| Formula | Case | Method | Remark | Thermodynamically stable charge state for all Fermi levels in the gap of amorphous InGaZn4O7 [e] |
|---|---|---|---|---|
| interstitial C near the interface of amorphous HfO2 on amorphous InGaZn4O7 | 1.1 Å into the amorphous InGaZn4O7 from interface 2, bonded to 3 O at charge +4, bonded to 1 In + 2 O at charge 0 | HISS | one site in one model; shallow levels aren't counted; its depth differs with its charge | 4 |
| near-interfacial C_i defect in an a-Al2O3/a-InGaZn4O7 stack | 5.5 Å into the amorphous Al2O3 from interface 2, bonded to 1 Al + 2 O at charge +2 | HISS | one site in one model; shallow levels aren't counted | 2 |